Calculated properties

Task: estimate the PBE0-D3(BJ)//ωB97X-D3(BJ) result for the gas-phase reaction Ru(C2H5)Cp(CO)2 + SiF(OH)(OSiH3)2 → Ru(OSiF(OSiH3)2)Cp(CO)2 + C2H6 (second reactant: a molecular model of a silanol beside a fluoride; surface modeled: silica) (remark: not checked against measurements; one step's saddle wasn't found in DFT).
Answer: H(TS) − ΣH(isolated starting reactants) at 298 K for step 1 of 2 on the singlet path 112.4 kJ mol⁻¹

Task: estimate the PBEsol result for the band of the scissor of SiH2 bonded to two O (one mode per cell) at the reacting site after the step O-SiH2(NHtBu)* + H2O → O-SiH2(OH)* + tBuNH2 (earlier: SiH2(NHtBu)2 binds at O-H and loses NHtBu as tBuNH2) on amorphous InGaZnO4 with 6.9 OH per nm² (1.2 nm² cell) (remark: such values missed their lab check in r2SCAN+rVV10; one small patch, and a learned potential made the glass; the product may have lower forms).
Answer: harmonic vibrational frequency 917 cm^-1

Q: What does LDA on r2SCAN+rVV10 geometries give for FE PbZr0.5Ti0.5O3 (tetragonal, P4mm, (001) orientation) between the Ni-terminated faces of two NiAl(001) electrodes shorted together (16 cation planes thick, ending in (Zr,Ti)O2 below and PbO above, ordered alloy, CsCl-type NiAl strained to fit the film, abrupt single-domain model) (remark: not checked against measurements; carriers spilled into the film in r2SCAN+rVV10, so barriers and fields reflect a pinned band edge, not the interface)?
A: The change in mean electron barrier of both interfaces on polarization reversal (P_up − P_down) is 0.23 eV.

Q: What does r2SCAN-D4//ωB97X-D3(BJ) give for the gas-phase dissociative ionization e⁻ + BMe(NMe2)2 → BMe(NMe2) + NMe2⁺ (rearranged) + 2 e⁻ (remark: not checked against measurements)?
A: The thermochemical threshold E_th(0 K) is 10.23 eV.